DFT results

Calculations on a Hf atom (in C4H13HfN2O; bonded to O and 2 N, and to 2 O of the surface) of the adsorbed product of the step O-Hf(NMe2)3* + H2O → O-Hf(NMe2)2(OH)* + HNMe2 (earlier: Hf(NMe2)4 binds at O-H and loses NMe2 as HNMe2) on amorphous InGaZnO4 surface at a coverage of 6.9 OH per nm² (coverage 0.86 per nm²) with r2SCAN+rVV10 (remark: one small patch, and a learned potential made the glass; the surface is metastable, as it has a lower form; the product may have lower forms) yield a bond length Hf-O of 2.04 Å, a shortest bond length Hf-N of 2.05 Å, a longest bond length Hf-N of 2.26 Å, a shortest bond length Hf-O (to the surface) of 1.92 Å, a longest bond length Hf-O (to the surface) of 2.14 Å and a height above the adsorbate-free surface's top heavy atom of 0.1 Å.